{"compound": "isolated Rb⁰–W⁰ atom pair", "system": "lowest electronic state found, classical scattering, repulsive part of the potential, vs. center-of-mass energy", "method": "scalar-relativistic r2SCAN", "remark": "not checked against measurements", "transport cross section at 100 eV [Å²]": 5.11, "transport cross section at 300 eV [Å²]": 3.25, "transport cross section at 1000 eV [Å²]": 1.83, "transport cross section at 3000 eV [Å²]": 1.01}
{"compound": "amorphous 1:4:1 indium-gallium-zinc oxide", "system": "Ga atom (bonded to 6 O at 1.87 to 2.28 Å), no defects, quench #2", "method": "r2SCAN", "remark": "such values missed their lab check; a learned potential made the glass; the sign means little, as η is near 1", "⁷¹Ga C_Q [MHz]": 14.1, "ηQ": 0.90}
{"compound": "the gas-phase abstraction Rh(Me-amd)(CO)2 + H → Rh(CH3NC(CH2)NCH3)(CO)2 + H2", "system": "Me-amd: N,N'-dimethylacetamidinate", "method": "r2SCAN-D4//ωB97X-D3(BJ)", "remark": "the same calculation in ωB97M-V missed its lab check on activation energies", "Δ‡H at 298 K (doublet PES, referenced to separated reactants) [kJ/mol]": 0.0}
{"compound": "amorphous InGaZnO₄ with a low mass density of 5.24 g cm⁻³", "system": "In atom (bonded to 5 O; 3.52 Å from the defect) at interstitial H (charge -1; as H on metal; nearest metals Ga at 1.6 Å, Zn at 1.7 Å, In at 3.3 Å, Ga at 3.4 Å and In at 3.4 Å)", "method": "r2SCAN", "remark": "such values missed their lab check, which had only other elements; a learned potential made the glass; usually not the lowest form at this charge", "nuclear quadrupole interaction constant C_Q(¹¹⁵In) [MHz]": 342, "ηQ": 0.89}
{"compound": "gas-phase reaction CHCOH → CHCO + H", "method": "r2SCAN-D4//PBE0-D3(BJ)", "ΔH_298K of reaction [kJ/mol]": 257.6}
{"compound": "gaseous PH2(NEt2)", "system": "name: (diethylamino)phosphine", "method": "ωB97M-V//ωB97X-D3(BJ)", "N 2p character of the orbital vacated on vertical ionization [%]": 67, "H 1s character of the orbital vacated on vertical ionization [%]": 18, "C 2p character of the orbital vacated on vertical ionization [%]": 10, "√⟨r²⟩ of the orbital emptied upon vertical ionization [Å]": 1.6}
{"compound": "Cu", "space_group": "Fm3̄m", "system": "stretched along [100], otherwise unconstrained", "method": "r2SCAN", "remark": "this method missed its lab check; in r2SCAN an instability sets in before the peak", "tensile σ_ideal (first true-stress peak) [GPa]": 27.9, "normalised ideal strength σid/E": 0.338}
{"compound": "unimolecular decomposition of SiCl(OSiH₃)(g) to Si(OSiH₃)(g) and Cl(g)", "method": "CCSD(T)//ωB97X-D3(BJ)", "remark": "not checked against measurements", "BDE(0 K) [eV]": 4.63}
{"compound": "clean platinum (111) surface", "system": "reaction Ru(tmm)(CO)3 → C7H5O3Ru* + H* (by C-H scission; Ru(tmm)(CO)3 = tricarbonyl(trimethylenemethane)ruthenium) at a full inhibitor layer of ethanol (bound by EtOH → C2H5O* + ½ H2; 4.2 per nm²), 1.67 nm² supercell", "method": "r2SCAN+rVV10", "remark": "the reference layer relaxed to a lower form", "q_Bader of the reacting Pt atom at the transition state [e]": 0.10, "q_Bader of the reacting C atom at the transition state [e]": -0.16, "q_Bader of the reacting H atom at the transition state [e]": 0.03}
{"compound": "cubic InP", "space_group": "F4̄3m", "system": "point defect Y(In), neutral, defect concentration 1 × 10²⁰ cm⁻³", "method": "r2SCAN + T-matrix and Boltzmann transport", "remark": "this method missed its lab check", "avg. phonon-defect relaxation rate 1/τ_def (f = 0.5 THz) [ns⁻¹]": 0.11, "avg. phonon-defect relaxation rate 1/τ_def (f = 1 THz) [ns⁻¹]": 2.7, "avg. phonon-defect relaxation rate 1/τ_def (f = 1.5 THz) [ns⁻¹]": 31, "avg. phonon-defect relaxation rate 1/τ_def (f = 2 THz) [ns⁻¹]": 36, "avg. phonon-defect relaxation rate 1/τ_def (f = 3 THz) [ns⁻¹]": 9.9}
{"compound": "unpassivated TiN(100) surface", "system": "reaction HfCl4 → HfCl3* + Cl* (dissociative adsorption), 1.16 nm² surface cell", "method": "RPBE//r2SCAN+rVV10", "remark": "r2SCAN+rVV10 missed its lab check on barriers; its electronic state is in doubt", "Ea (relative to the adsorbed state) [eV]": 1.42, "apparent activation energy (TS relative to the separated reactants) [eV]": 0.06, "barrier for the reverse reaction [eV]": 0.15}
{"compound": "isolated Te⁰–Hg⁰ atom pair", "system": "ΔE = E_pair − ΣE_atom, lowest electronic state identified", "method": "scalar-relativistic Hartree-Fock", "remark": "not checked against measurements", "energy relative to the separated atoms at R = 2.6 Å [eV]": 0.383}
{"compound": "CO adsorbed on Si-terminated tetragonal MoSi₂(112)", "system": "surface cell area 1.24 nm²", "method": "rev-vdW-DF2", "remark": "at best metastable in rev-vdW-DF2; lies above a mixture of thinner and denser layers in rev-vdW-DF2", "work function at an adsorbate density of 12.9 nm⁻² [eV]": 5.84, "layer-averaged Bader charge of the adsorbates at a surface density of 12.9 nm⁻² [e]": -0.94}
{"compound": "reaction AlH(iPr-amd)* → AlH* + iPr-amd* on Al-terminated θ-CuAl2(001)", "system": "iPr-amd: N,N'-diisopropylacetamidinate", "method": "rev-vdW-DF2", "remark": "this method puts whole depositions too far uphill", "ΔE of reaction with adsorbates at infinite separation [eV]": -0.01}
{"compound": "Gd,Nb-codoped polar orthorhombic ZrO₂ (Pca2₁) with 3.12% Gd and 3.12% Nb on the cation sites", "system": "stress-free, one SQS (Zr₃₀GdNbO₆₄), homogeneous switching, polar layers become spacers and spacers become polar", "method": "r2SCAN", "remark": "not checked against measurements; another path to the same state is lower", "barrier height for polarization switching [meV per formula unit]": 71.8}
{"compound": "wurtzite-type AlN with scandium on 33.3% of the cation sites, filling adjoining basal planes sequentially", "system": "unstressed, Al₃₂Sc₁₆N₄₈ simulation cell, polarization switching of 48 f.u. along the lowest unconstrained path identified", "method": "LDA", "remark": "not checked against measurements", "barrier height for polarization switching [meV per formula unit]": 62.4}
{"compound": "gas-phase dissociative ionization e⁻ + Rh(EtCp)(CO)2 → Rh(CO)2 + EtCp⁺ + 2 e⁻", "method": "B2GP-PLYP-D3(BJ)//ωB97X-D3(BJ)", "remark": "not checked against measurements; a ground state's spin is unsure", "thermodynamic threshold energy at 0 K [eV]": 11.93}
{"compound": "the gas-phase dissociative electron attachment e⁻ + TiF3(NH2) → TiF3 + NH2⁻", "method": "r2SCAN-D4//ωB97X-D3(BJ)", "remark": "not checked against measurements", "thermodynamic threshold energy at 0 K [eV]": 3.13}
{"compound": "Pca2₁ HfO₂ with 3.12% Ca on cation sites, compensated by vacancies on 1.56% of O sites", "system": "coherent with the (111) plane of the polar phase at -2% biaxial strain, in its own most stable orientation, one SQS supercell (Hf₃₁CaO₆₃)", "method": "LDA", "remark": "not checked against measurements", "total energy relative to the ferroelectric orthorhombic (Pca2_1) film [meV per formula unit]": 0.0}
{"compound": "gaseous SiMe3(dmae)", "system": "name: (2-dimethylaminoethoxy)trimethylsilane", "method": "ωB97X-D3(BJ)", "θ_max(C–Si–N) [deg]": 167, "smallest ∠(C–Si–O) [deg]": 105, "θ_max(C–Si–O) [deg]": 112, "θ_N-Si-O [deg]": 63}
{"compound": "polar orthorhombic (Pca21) ZrO2 with Dy on 6.25% of the cation sites and compensating vacancies on 1.56% of the O sites", "system": "stress-free, one quasi-random Zr30Dy2O63 cell, single domain, axis 1 the long one and 3 along the polarization as counted from fluorite", "method": "HSE06", "remark": "not checked against measurements", "33 component of the piezoelectric stress tensor e [C m⁻²]": -1.24, "31 component of the piezoelectric stress tensor e [C m⁻²]": -1.62, "32 component of the piezoelectric stress tensor e [C m⁻²]": -1.67, "15 component of the piezoelectric stress tensor e [C m⁻²]": -0.26, "24 component of the piezoelectric stress tensor e [C m⁻²]": 0.62}
{"compound": "non-crystalline HfO₂ with 6.7 surface OH groups per square nanometer", "system": "reaction SiH3Me → SiH2Me* + H* (SiH3Me = methylsilane), 1.19 nm² supercell", "method": "r2SCAN+rVV10", "remark": "this method missed its lab check on barriers; one patch of a glass that a learned potential made", "activation energy Ea referenced to the adsorbed state [eV]": 0.83, "apparent barrier (transition state vs. separated reactants) [eV]": 0.23}
{"compound": "one Bi atom on suspended single-layer 1H-MoTe₂ with two vertically aligned Te vacancies, one per face", "system": "transition-state structure for through-plane migration across the sheet", "method": "r2SCAN+rVV10", "perpendicular distance from the mid-plane of the sheet [Å]": 0.00, "QTAIM charge of Bi [e]": -0.11, "Hirshfeld magnetic moment of Bi [Bohr magnetons]": 0.06, "net spin moment [Bohr magnetons]": 1, "shortest bismuth–molybdenum distance [Å]": 2.67, "energy required to deform the sheet [eV]": 2.84}
{"compound": "alpha-quartz SiO2", "space_group": "P3221", "system": "C on Si's site next to C on Si's site, charge +1, C1 symmetry", "method": "PBEsol at r2SCAN's lattice", "smallest bond length r(C–O) at the defect centre [Å]": 1.210, "average C–O bond length (3 bonds) for the defect C atom farther from its nearest O [Å]": 1.284}